Calculated properties

tetragonal BaScSiF (P4/nmm, no. 129), (100) in-plane biaxial strain of +1.5%
functional: r2SCAN
lowest optical phonon frequency at Γ (imaginary shown as negative): 55.71 1/cm

tetragonal TiIn3 (I4/mmm, no. 139)
functional: PBEsol
lowest optical phonon frequency at Γ (imaginary shown as negative): 82.79 1/cm
phonon resistivity ρph perpendicular to c at room temperature: 15.93 μΩ-cm
c-axis electron-phonon resistivity at room temperature: 17.25 μΩ-cm
electron-phonon coupling strength λ: 0.189
electron MFP at room temperature: 11.06 nm